First-principles data

Calculations on In substituting for Cd (site 1 of 5) in Cd5ZnS5Te (P3m1) (1 in 20) with r2SCAN meta-GGA yield a substitution energy E_sub of 1.03 eV.